Computed values

Au2V3Zr3 (R32) was studied in LDA, where its calculated VBM–CBM gap equals 0.00 eV.

Within r2SCAN, ScRu3B2 (P6/mmm) is found to have a calculated VBM–CBM gap of 0.00 eV.

Zn2CdS3 (Cc) was studied in HSE06, where its calculated VBM–CBM gap equals 2.77 eV.

AcCsSeTe (R3m) was studied in HSE03, where its calculated VBM–CBM gap equals 2.51 eV.

SrLi4As2 (R-3m) (in the Li4SrP2 lattice) was studied in r2SCANh, where its calculated VBM–CBM gap equals 1.59 eV.

Within HSE06, Rb3OI (Pm-3m) is found to have a calculated VBM–CBM gap of 1.67 eV.

Within HSE06, NbLuO4 (P2/c) is found to have a calculated VBM–CBM gap of 4.97 eV.

InAl2BP4 (Amm2) was studied in HISS+SOC, where its calculated VBM–CBM gap equals 1.56 eV.

Sn3GeSi6 (R3m) (strained +2.25% in shear between [0001] and [11-20]) was studied in PBEsol, where its calculated VBM–CBM gap equals 0.00 eV.

Within GW (G0W0 from PBE), CuAu I (-2.4% uniaxial strain parallel to [001]) is found to have a calculated VBM–CBM gap of 0.00 eV.

In3AlS4 (Pm-3m) was studied in MVS, where its calculated VBM–CBM gap equals 0.00 eV.

Within PBEsol, AlTi3Zr2 (R-3m) is found to have a calculated VBM–CBM gap of 0.00 eV.